Simulation summary

DFT-HSE06 run on tetragonal TiAgAu (space group I4mm) finished: min. optical phonon freq. at Γ (imag. as negative) = 124.6 1/cm